MgZnO2 (R-3m) (+3% uniaxial strain along [11-20], other dimensions held) was studied in r2SCAN meta-GGA, where its energy relative to the unstrained cell equals 8.193 meV/atom and its uniaxial stress, positive in tension equals 8.913 GPa. Within GGA-PBEsol, Ti2CSi (R-3m, no. 166) is found to have a formation energy of -0.8 eV/atom.